{"compound": "organosilicate glass (SiCOH) with CH3/Si = 2/3 (Si₂₇C₁₈O₄₅H₅₄ model)", "system": "one CO2 molecule, at one cell's bottleneck, centred 1.95 Å from the nearest atom of the undisturbed glass, closest contact O to H 2.27 Å", "method": "rev-vdW-DF2 on r2SCAN+rVV10 geometries", "remark": "not checked against measurements; the glass is a bond-switching model", "energy barrier for permeation from the gas phase to the highest saddle point on the most favourable path through the glass [eV]": -0.04, "activation energy for diffusion, from the most stable site to the top of the easiest path through the glass [eV]": 0.38}
{"compound": "amorphous SiO2 of low density", "system": "one H2 molecule, at one cell's bottleneck, in a ring of 9 Si and 9 O atoms, centred 2.32 Å from the nearest atom of the undisturbed glass, closest contact H to O 2.15 Å", "method": "r2SCAN+rVV10", "remark": "not checked against measurements; the glass is a bond-switching model", "energy barrier for permeation from the gas phase to the highest saddle point on the most favourable path through the glass [eV]": 0.17, "activation energy for diffusion, from the most stable site to the top of the easiest path through the glass [eV]": 0.28, "ZPE-corrected minus uncorrected permeation barrier [eV]": 0.08}
{"compound": "BPSG with an atomic ratio B:P:Si = 3:2:14 (modeled as Si₂₈B₆P₄O₇₅)", "system": "one Xe atom, at one cell's bottleneck, centred 1.57 Å from the nearest atom of the undisturbed glass, closest contact Xe to O 2.83 Å", "method": "r2SCAN on r2SCAN+rVV10 geometries", "remark": "not checked against measurements; the glass is a bond-switching model; a lower path may be missing", "energy barrier for permeation from the gas phase to the highest saddle point on the most favourable path through the glass [eV]": 2.84, "activation energy for diffusion, from the most stable site to the top of the easiest path through the glass [eV]": 2.47}
{"compound": "amorphous SiCN:H with a hydrogen content of 39 at.% (simulation cell Si₃₆N₂₂C₂₈H₅₄)", "system": "one CO molecule", "method": "rev-vdW-DF2 on r2SCAN+rVV10 geometries", "remark": "not checked against measurements; the glass is a bond-switching model; for the intact gas, which may also react with the glass; in some cells the gas only turns or shifts at the saddle", "median permeation barrier over 5 cells (highest point on the lowest-barrier path through the glass, relative to the free gas) [eV]": 0.44, "median migration energy E_m of 5 model cells (deepest site to the peak of the lowest-barrier path across the glass) [eV]": 0.61}
{"compound": "amorphous SiO₂ (OH/Si = 1/6, modeled as Si₃₆O₇₅H₆)", "system": "one HCl molecule, at one cell's bottleneck, centred 2.42 Å from the nearest atom of the undisturbed glass, closest contact H to O 2.29 Å", "method": "r2SCAN on r2SCAN+rVV10 geometries", "remark": "not checked against measurements; the glass is a bond-switching model; a lower path may be missing", "energy barrier for permeation from the gas phase to the highest saddle point on the most favourable path through the glass [eV]": 0.58, "activation energy for diffusion, from the most stable site to the top of the easiest path through the glass [eV]": 0.88}
{"compound": "amorphous Si₄O₅N₂ network", "system": "one HCl molecule, at one cell's bottleneck, in a ring of 7 Si, 1 N and 6 O atoms, centred 2.02 Å from the nearest atom of the undisturbed glass, closest contact H to O 2.05 Å", "method": "PBE0-D3(BJ) on r2SCAN+rVV10 geometries", "remark": "not checked against measurements; a learned potential made the glass; for the intact gas, which may also react with the glass", "energy barrier for permeation from the gas phase to the highest saddle point on the most favourable path through the glass [eV]": 2.79, "activation energy for diffusion, from the most stable site to the top of the easiest path through the glass [eV]": 3.27}
{"compound": "amorphous SiOCN with 11 at.% H (Si₄₀O₄₀N₁₈C₁₀H₁₄ model)", "system": "one Kr atom, at one cell's bottleneck, in a ring of 8 Si, 1 C, 2 N and 5 O atoms, centred 2.12 Å from the nearest atom of the undisturbed glass, closest contact Kr to H 2.40 Å", "method": "PBE0-D3(BJ) on r2SCAN+rVV10 geometries", "remark": "not checked against measurements; the glass is a bond-switching model", "energy barrier for permeation from the gas phase to the highest saddle point on the most favourable path through the glass [eV]": 0.80, "activation energy for diffusion, from the most stable site to the top of the easiest path through the glass [eV]": 1.07}
{"compound": "hydrogenated amorphous SiC with 42 atomic percent hydrogen (simulated as Si₄₀C₄₄H₆₀)", "system": "one NH3 molecule, at one cell's bottleneck, in a ring of 9 Si and 9 C atoms, centred 1.17 Å from the nearest atom of the undisturbed glass, closest contact H to H 1.51 Å", "method": "r2SCAN on r2SCAN+rVV10 geometries", "remark": "not checked against measurements; the glass is a bond-switching model; a lower path may be missing", "energy barrier for permeation from the gas phase to the highest saddle point on the most favourable path through the glass [eV]": 1.95, "activation energy for diffusion, from the most stable site to the top of the easiest path through the glass [eV]": 1.93}